{"formula": "In2Al4As5Sb", "sg": "P3m1", "xc": "r2SCAN0", "calculated minimum direct band gap [eV]": 2.102}